According to HSEsol, LiInP2Se6 (P-31c) has a calculated energy gap of 1.97 eV.